Computed values

formula  symmetry  functional  result
MoAl2BO6  Pnma, No. 62  r2SCAN+U  max. atomic moment 1.63 Bohr magnetons; magnetization 0.00 T; energetic preference for ferromagnetism over the lowest-lying alternative ordering -12 meV per magnetic atom
FeHf4C3P2  P21/m, No. 11  r2SCAN  max. atomic moment 1.84 Bohr magnetons; magnetization 0.00 T; magnitude of the spin polarization at the Fermi level 0.00 %; energetic preference for ferromagnetism over the lowest-lying alternative ordering -8 meV per magnetic atom
GaMnMg2LaP4  P21/c, No. 14  r2SCAN+rVV10  max. atomic moment 4.09 Bohr magnetons; magnetization 0.00 T; energetic preference for ferromagnetism over the lowest-lying alternative ordering -20.4 meV per magnetic atom
LaVAl2  P63/mmc  r2SCAN  max. atomic moment 2.55 Bohr magnetons; magnetization 0.15 T; magnitude of the spin polarization at the Fermi level 30 %